{"formula": "InGaZnO4 (amorphous, low density, 5.53 g/cm³)", "case": "Ga atom (with a share of the trapped electrons; neighbours O at 1.87, 1.91 and 1.96 Å; nearest metal Zn at 2.61 Å; 1.46 Å from the defect) at an O vacancy (charge 0; the missing O was bonded to 1 In, 1 Ga and 1 Zn; nearest metals Ga at 1.5 Å, Zn at 1.7 Å, In at 2.1 Å, Ga at 2.8 Å and Ga at 3.3 Å)", "xc": "r2SCAN", "remark": "such values missed their lab check; a learned potential made the glass", "quadrupole interaction constant C_Q of the ⁷¹Ga nucleus [MHz]": -17.4, "quadrupolar asymmetry": 0.53}